Simulation summary

MoAl2 (I4/mmm) by DFT (r2SCAN) (remark: the magnetic order is undecided) => size of the spin polarisation at Fermi level 15 %, lead of parallel spins over the best other order 0.0 meV per magnetic atom
brownmillerite Ca2Co2O5 (Pbcm) by r²SCAN+U => size of the spin polarisation at Fermi level 81 %
YRu2 (P63/mmc) by DFT (r2SCAN) => size of the spin polarisation at Fermi level 11 %